tetragonal AlCuTa₂ (P4/mmm, tetragonal) / PET-OMat-S (machine-learned potential) / GH 60.06 GPa / Young's modulus (Voigt–Reuss–Hill average) 160.5 GPa / C11 285.9 GPa / C12 91.10 GPa / C13 128.8 GPa / C33 209.3 GPa